{"formula": "Cu3WO6", "sg": "Pa-3, No. 205", "xc": "r2SCAN meta-GGA", "energy of formation [eV per atom]": -1.36}